Calculations on the step along [-12-10] on the (10-10) surface of Co (P63/mmc) (unreconstructed, terrace ending in a close pair of planes, one layer high, from the vicinal (20-21) surface with terraces 7.9 Å wide, second lowest-energy edge termination in PBEsol, whose least coordinated atom is Co with 6 neighbours) with LDA on rescaled PBEsol geometries (remark: the same calculation in r2SCAN+rVV10 missed its lab check) yield a step formation energy per period of 738 meV and a step formation energy per length of 303.7 meV/Å.